| crystal | symmetry | case | functional | formation energy E_f [eV] |
|---|---|---|---|---|
| Mo-Al compound Mo3Al8 | C2/m | neutral vacancy on the Mo sublattice (V_Mo) (11-fold site), Al-rich environment, 33 atoms per supercell | DFT-PBEsol | 1.26 |